Calculated properties

With DFT-r2SCAN, we obtain for Cs₂FeAs₂ (Ibam, no. 72) a maximum local moment m_max of 2.80 μ_B, a saturation magnetisation μ_0M_s of 0.00 T, a magnitude of the spin polarization at the Fermi level of 0.0 % and an energy of the lowest non-ferromagnetic order relative to the ferromagnetic state of -203 meV per magnetic atom.

With r2SCAN+U, we obtain for Fe₄B₆O₁₃ (P1, no. 1) a volumetric mass density of 3.40 g/cm3 and an E_hull (compound itself excluded from the hull) of 90 meV/atom.

Calculations on KLaTe₄ (P4/nbm, no. 125) with r2SCAN+rVV10 yield a cell volume per atom of 35.6 A^3/atom.

Calculations on Rb₂LiAlF₆ (P3̄m1, no. 164) with DFT-r2SCAN yield a magnetic moment per atom of 0.00 μB per atom.